{"formula": "(10-10)-oriented β-Si3N4 covered by NH2 and NH species at respective areal densities of 4.5 and 4.5 per nm²", "case": "etch step (*N)3Si(NH2) + HF(g) + NH3(g) → (*N)3SiF + NH3(g) + NH3(g) (HF replacing NH2, with NH3 as the proton's relay), 1.32 nm² surface cell", "xc": "HSE06-D3(BJ)//r²SCAN+rVV10 with a CCSD(T) cluster correction", "remark": "r2SCAN+rVV10 missed its lab check on barriers", "forward barrier from the adsorbed state [eV]": 0.77}
{"formula": "MoSi2", "sg": "I4/mmm", "case": "O interstitial, energetically preferred site, O with 2 Si and 2 Mo neighbors", "xc": "DFT (r2SCAN)", "remark": "rough, from a coarse k-mesh", "Ω_rel [Å^3]": 10.5}
{"formula": "aqueous cleavage of the Si-H bond of Si-H on the dimer of a nine-atom cage cut from Si(100) and capped with H (a cluster model of silicon) by NH2O⁻", "case": "3 additional explicit H₂O, etchant at 1 mol L⁻¹, associative reaction path", "xc": "ωB97M-V/SMD//B3LYP-D4", "remark": "this method missed its lab check", "largest free energy barrier at 25 °C measured from the reactants or any preceding minimum [kJ/mol]": 75.1, "lg(k/s⁻¹) per bond from Eyring theory at 25 °C and c(etchant) = 1 mol/L": -0.4, "log_10 of the second-order transition-state theory rate constant per bond in M⁻¹ s⁻¹ (25 °C, dilute limit)": -0.4}
{"formula": "rearranged form of bare C54-TiSi2(001), after adsorbing 30.6 F per nm²", "case": "removal of one surface atom as TiF3(g), 1.57 nm² cell", "xc": "RPBE//r²SCAN+rVV10", "remark": "not checked against measurements; a rebuilt layer, which a real surface needn't reach; an upper bound; r2SCAN+rVV10's magnetism here may be an artefact", "energy required for removal at the least strongly held site found, any ligands being taken from the surface [eV]": 1.10}